Simulation summary

the reaction CH3CH(CH3)OH* → CH3CH(CH3)O* + H* on Ru(0001) by rev-vdW-DF2 (remark: this method missed its lab check) -> activation energy (Ea) relative to the adsorbed reactant state 0.70 eV, transition-state energy referenced to the vapour-phase reactant -0.22 eV